| crystal | method | remark | hole Schottky barrier [eV] |
|---|---|---|---|
| cadmium gate on hafnium silicate | r2SCAN with HSE06 band edges | a learned potential made the glass; doubtful | 4.742 |